| Formula | Case | Method | Remark | C_Q(¹⁷O) [MHz] |
|---|---|---|---|---|
| reduced-density amorphous InGaZnO4 (ρ = 5.53 g cm⁻³) | O atom (bonded to 2 In, 1 Ga and 1 Zn; 3.20 Å from the defect) at an O vacancy (charge 0; the missing O was bonded to 1 In, 1 Ga and 1 Zn; nearest metals Ga at 1.5 Å, Zn at 1.7 Å, In at 2.1 Å, Ga at 2.8 Å and Ga at 3.3 Å) | LAK on r2SCAN geometries | such values missed their lab check; a learned potential made the glass | -1.96 |